At the DFT (r2SCAN) level, AgIn4 (I4/m) shows a DOS near EF (about ±0.2 eV) of 0.423 states/eV per atom.
At the r2SCAN+rVV10 level, Pt substituting for V in VTe2 (P-3m1) (1 in 9) shows a DOS near EF (about ±0.4 eV) of 0.589 states/eV per atom, a spin polarisation near the Fermi level of 51.03 %, a total magnetization of the cell of 11.79 Bohr magnetons and a max. atomic spin moment ms of 1.776 Bohr magnetons.
According to DFT (r2SCAN), the point defect Sb_{Se} in trigonal Cd₅MgS₅Se (P3m1) (on 1 of 4 sublattice sites) (remark: doubtful: the moment doesn't fit the electron count, so bands are partly filled on this k-mesh) has a total magnetization of the cell of 0.778 Bohr magnetons and a max. atomic spin moment ms of 0.255 Bohr magnetons.
According to MGGAC, cubic GeMg₂ (110) (slab thickness = 6.7 Å) has an E_vac − E_CBM of 3.85 eV.
At the AM05 level, the point defect Na_{Sn} in Heusler Co₂MnSn (on 1 of 8 sublattice sites) (remark: doubtful: it includes the strain energy of another functional's geometry) shows a substitution energy of 3.92 eV.
At the hybrid DFT (HSE06) level, orthorhombic Nb₁₃Ti₃ (Amm2) (remark: doubtful: the cell's symmetry or starting geometry may have kept it from a lower structure) shows a DOS near EF (about ±0.4 eV) of 1.156 states/eV per atom.
According to DFT (PBEsol), the (010) surface of LaO2 (P-1) (12.7 Å film) has a DOS near EF (about ±0.2 eV) of 0.668 states/eV per atom.
According to hybrid DFT (HSE06), tetragonal Ni₃WZn₂ (P4/mmm) has a DOS near EF (about ±0.2 eV) of 0.394 states/eV per atom.